| Crystal | Case | Theory | Remark | Activation free energy at 25 °C (largest rise from the reactants or any earlier minimum) [kJ mol⁻¹] | log10 of the pseudo-first-order Eyring rate constant per bond in s⁻¹ at 25 °C and 1 mol/L etchant |
|---|---|---|---|---|---|
| Si-C bond breaking by H₃PO₄ in the water-solvated Si(OH)₂F-CH₃ cluster model of a low-permittivity organosilicate | with 3 extra explicit water molecules and 1 M etchant, via an associative route | LC-ωPBE-D3(BJ)/SMD//B3LYP-D4 | this method missed its lab check | 164.7 | -16.1 |